Simulation summary

PBE predicts that B2 CoAl (Pm-3m) has a density of states within about 0.2 eV of the Fermi level of 0.451 states/eV per atom and a mean Fermi velocity of 3.070 10⁵ m/s.
RPBE gives In2Al3Sb5 (R3m) a calculated smallest direct gap of 0.248 eV.
PBEsol gives ZrSb2O (Cmmm) a density of states within about 0.2 eV of the Fermi level of 0.678 states/eV per atom.
PBE predicts that a two-dimensional (2D) nanosheet of ReSSe (constrained to the WSSe lattice) has a density of states within about 0.2 eV of the Fermi level of 1.238 states/eV per atom.
SCAN gives Nb3MoS7Se (P3m1) (remark: doubtful: it includes the strain energy of another functional's geometry) a formation energy of -1.12 eV per atom.
rev-vdW-DF2 predicts that ZrVMoSi6 (P2) (remark: doubtful: it includes the strain energy of another functional's geometry) has a formation energy of -0.44 eV per atom.
PBE predicts that CuGe2N3 (Cmc21) ((001)-plane biaxial strain: -1.6%) has a lattice constant a of 9.460 Å, a lattice constant b of 5.465 Å, a lattice constant c of 5.289 Å, a density of 6.092 g/cm³, a mean distance to the nearest neighbour of 1.885 Å and a shortest distance from Cu to its first shell of neighbours of 2.022 Å.
r2SCAN gives K5NaSe3 (P-62m) an electron effective mass of 0.30 electron masses.
rev-vdW-DF2 predicts that PbWS2Se2 (P2/m) has a mean distance from the Pb site to its 6 nearest neighbours of 2.948 Å.
PBE predicts that Na2LiBiO4 (P-6m2) (remark: doubtful) has a density of states within about 0.2 eV of the Fermi level of 0.322 states/eV per atom.
PBE+U predicts that AgCdCoF6 (P-31c) has a volume of 14.2 Å³ per atom.
PET-OMat-S+D3(BJ) (machine-learned potential) gives AlBNAs (P-6m2) (uniaxial strain ε = -1% along [11-20]) a volume of 14.8 Å³ per atom.
r2SCAN gives Cs2ZrBr3I3 (R3m) a lattice constant a of 8.161 Å, a lattice constant c of 19.66 Å, a density of 4.294 g/cm³ and a mean distance to the nearest neighbour of 3.025 Å.
PET-OMat-S (machine-learned potential) gives Ga5AlAs6 (Cm) a volume of 23.8 Å³ per atom.
PBEsol predicts that Cd2SeTe (P-4m2) has a lattice constant a of 4.459 Å, a lattice constant c of 6.280 Å, a density of 5.738 g/cm³ and a mean distance to the nearest neighbour of 2.697 Å.
CHGNet 0.3.0 (machine-learned potential) gives GaB2P3 (Cmc21) (under biaxial strain of +2.4% in the (100) plane, other dimensions fixed) an energy relative to the unstrained cell of 10.97 meV/atom and a mean in-plane stress, positive in tension of 4.906 GPa.